First-principles data

compound  symmetry  case  theory  remark  shortest Ta-C distance (among the unstrained crystal's neighbours, at the highest stress) [Å]  longest Ta-C distance (among the unstrained crystal's neighbours, at the highest stress) [Å]
cubic tantalum carbide  Fm3̄m, no. 225  (110)[11̄0] shear loading, all other σ_ij = 0  DFT-r2SCAN  past the first instability in r2SCAN  2.1  2.53